Simulation summary

[r2SCAN+rVV10] a free-standing (100) film of 6 cation layers cut from polar orthorhombic (Pca21) ZrO2, polar axis c, 1×2 cell, bare, doped with 1 Ge for Zr per 51 Å² cell, dopants in the middle layers (remark: not checked against measurements; includes the doped film's leaving its phase): mean effective coordination number of Ge = 4.0, mean bond length of Ge = 1.787 Å, mean Bader charge of Ge = 2.45 e, mean change in the bond vectors far from the dopants = 0.27 Å